First-principles data

r²SCAN molecular dynamics predicts that one impact of a neutral 25 eV Ar atom on fluorinated monoclinic HfO2(-111), with 18.3 F per nm², after adding 3.1 HF per nm² (incident along the normal, on a line that passes 1.60 Å from F 2.5 Å below the top and 0.76 Å from F 3.6 Å below the top, slab at 0 K, depths below the host's highest atom, negative above it) (remark: the total energy wasn't well conserved; one trajectory, not a mean) has a PE gain (t = 1.2 fs) of -0.02 eV, a PE gain (t = 7.1 fs) of 0.00 eV, a PE gain (t = 13 fs) of 0.10 eV, a PE gain (t = 18.9 fs) of 0.23 eV, a PE gain (t = 24.9 fs) of 0.25 eV and a PE gain (t = 30.8 fs) of 0.53 eV.
r²SCAN molecular dynamics gives one impact of a neutral 50 eV Ar atom on bare W(110) (incident along the normal, aimed at a point 0.1 Å from the middle of the widest gap between the top atoms, on a line that passes 1.57 Å from W at the top and 1.73 Å from W at the top, slab at 0 K, depths below the host's highest atom, negative above it) (remark: one trajectory, not a mean) a PE gain (t = 28.1 fs) of 25.55 eV, a PE gain (t = 34.8 fs) of 24.24 eV, a PE gain (t = 39.3 fs) of 32.60 eV, a PE gain (t = 61 fs) of 18.50 eV, a PE gain (t = 93 fs) of 22.39 eV and a PE gain (t = 112.5 fs) of 25.35 eV.
r²SCAN molecular dynamics predicts that the recoil ejection of SiF(OH) from the surface of low-cristobalite SiO2(101) with F at 4.9 per nm² and 0.6 per nm² of added HF (recoil: 17.18 eV to whole SiF(OH), direction: outward normal, Si-O bonds to surface: 2, depth of group's Si below highest atom: 1.47 Å, cell: 1.63 nm², temperature: 0 K, one trajectory) has a PE gain (t = 7.5 fs) of 2.49 eV, a PE gain (t = 16.77 fs) of 6.18 eV, a PE gain (t = 26.88 fs) of 9.10 eV, a PE gain (t = 44.05 fs) of 11.89 eV and a PE gain (t = 74.57 fs) of 13.19 eV.
r²SCAN molecular dynamics predicts that one impact of a neutral 25 eV Ne atom on Si(100)-(2×1), with one F on each dimer atom (incident along the normal, aimed at a point 0.1 Å from the highest Si atom, on a line that passes 0.59 Å from F 1.5 Å above the top and 0.10 Å from Si at the top, slab at 0 K, depths below the host's highest atom, negative above it) (remark: one trajectory, not a mean) has a PE gain (t = 0.8 fs) of 0.02 eV, a PE gain (t = 5.1 fs) of 0.21 eV, a PE gain (t = 9.3 fs) of 3.30 eV, a PE gain (t = 13.4 fs) of 10.43 eV, a PE gain (t = 15.9 fs) of 6.29 eV and a PE gain (t = 23.6 fs) of 1.90 eV.